First-principles data

With rVV10, we obtain for Bi3SbS4Br4 in P1 a bulk modulus K of 26 GPa.

With r²SCAN, we obtain for Rb2KZrOF5 in I4mm an enthalpy of formation of -3.35 eV atom⁻¹.

With PBEsol, we obtain for AgZr4InC2 in P-6m2 a C33 of 203.9 GPa, a C44 of 41.55 GPa, a ν (Hill average) of 0.295, an aggregate compressional wave velocity VP of 5.291 km s⁻¹, a transverse wave speed cT in a polycrystalline solid of 2.854 km s⁻¹ and an elastic Debye temperature θD of 366.3 K.

With MACE-MPA-0 (machine-learned potential), we obtain for Ti3MoAl4 in C2 an enthalpy of formation of -0.32 eV atom⁻¹.

Calculations on ordered Hf0.5Ti0.5Mn2 in F-43m with mBEEF (remark: doubtful) yield an enthalpy of formation of 0.01 eV atom⁻¹.

Calculations on Li2HfI6 in P-31m with MGGAC (remark: doubtful) yield a me* of 2.04 m_e.

With PBEsol, we obtain for La3RuBi in R3m a DOS within ~0.4 eV of EF of 0.858 states/eV per atom and a maximum zone-centre phonon frequency ω_max of the modelled cell of 211.2 cm⁻¹.

Calculations on Co4Ni5 in I4/mmm with MACE-MPA-0 (machine-learned potential) yield a bulk modulus K of 219 GPa.

With mBEEF, we obtain for LaLuCN2O2 in P3m1 (remark: doubtful) a directionally averaged hole effective mass (harmonic mean) of 1.587 m_e.

Calculations on ordered FeAl0.75Ga0.25Ge in I4mm with SCAN (remark: doubtful: it includes the strain energy of another functional's geometry) yield an enthalpy of formation of -0.18 eV atom⁻¹.

Calculations on NaAuF2 in P21/m with HISS (remark: doubtful: it relaxed to a cell whose proportions differ from the given one's by over 8%) yield an average volume per atom of 14.7 Å³/atom.

With GFN1-xTB (tight binding), we obtain for TlGa4AlP6 in P3m1 (remark: without LO-TO splitting) a highest Γ-point phonon frequency of 410 cm⁻¹.